r²SCAN+rVV10 gives O2 adsorbed on the hydroxylated monoclinic ZrO2 (001) surface (7.5 bridging OH/nm²) (coverage 0.93 per nm², intact) a shortest bond from adsorbate O to surface Zr of 3.02 Å and a largest change in O-O bond length on adsorption of 0.001 Å. RPBE + harmonic transition-state theory on rescaled r²SCAN geometries and vibrations predicts that chlorine interstitial migration in Ti in No. 194 (in the slowest direction, along [001]) (remark: not checked against measurements) has a log10 of the diffusivity in m²/s (100 °C) of -25.3, a log10 of the diffusivity in m²/s (400 °C) of -16.6, a log10 of the diffusivity in m²/s (800 °C) of -12.5, an activation energy of diffusion (Arrhenius slope at 400 °C) of 1.45 eV and a log10 of the diffusion prefactor D0 in m²/s (400 °C) of -5.7. HSE06 gives Pd on Ga's site in β-Ga2O3 in C2/m (charge 0, spin 1/2, on the Ga site with 6 O at a mean 2.00 Å, about C1 symmetry, nucleus: O with 3 Ga at 1.88 to 2.10 Å and 1 Pd at 2.06 Å, 2.06 Å from the atom with the most spin) a net p spin on the atom (in its PAW sphere) of 0.020 electrons. DD-PBE0 on HSE06 geometries gives the Zr_La–V_O center in hexagonal La2O3 in No. 164 (charge 0, spin 1/2, on the O site with 4 La at a mean 2.39 Å, about Cs symmetry, nucleus: Zr with 4 O at 2.06 to 2.24 Å, part of the defect and with the most spin) (remark: this charge is never the stable one) a net spin on the atom (in its Voronoi cell) of 0.125 electrons.